{"compound": "Hf2FePt3", "space_group": "R-3m, #166", "method": "DFT (r2SCAN)", "density of states within about 0.2 eV of the Fermi level [states/eV per atom]": 0.511, "spin polarisation near the Fermi level [%]": -36.68, "largest spin moment on one atom [μB]": 3.001}
{"compound": "Ga4In3Sb7", "space_group": "R3m, #160", "method": "PET-OMat-S (machine-learned potential)", "elastic constant C44 [GPa]": 19.25, "Poisson's ratio (Hill average)": 0.270, "Vickers hardness (empirical estimate) [GPa]": 3.225, "longitudinal speed of sound in a polycrystal [km/s]": 3.564, "transverse speed of sound in a polycrystal [km/s]": 2.002, "elastic Debye temperature [K]": 207.1}
{"compound": "NaMoS3", "space_group": "Pm-3m, #221", "system": "under 6 GPa", "method": "rSCAN", "density of states within about 0.2 eV of the Fermi level [states/eV per atom]": 0.485}
{"compound": "Zr4CoP", "space_group": "P4/mcc", "method": "DFT (PBE)", "net magnetic moment [μB per atom]": 0.0}
{"compound": "PbMnCl6", "space_group": "Pmma, #51", "system": "keeping the PbTiCl6 lattice", "method": "rVV10", "largest spin moment on one atom [μB]": 3.552}
{"compound": "BC8 C", "system": "biaxially strained by +1.2% in the (110) plane", "method": "rSCAN", "hole mass (harmonic mean over directions) [m_e]": 0.452, "observed": "unstrained C (diamond, Fd-3m): hole mass = 0.75 m_e (Hall effective mass)"}
{"compound": "Lu3InN4", "space_group": "C2/c", "method": "DFT (PBE)", "computed band gap [eV]": 1.0}
{"compound": "Ge2Ga2Se5", "space_group": "P-3m1", "method": "DFT (r2SCAN)", "density of states within about 0.2 eV of the Fermi level [states/eV per atom]": 0.143}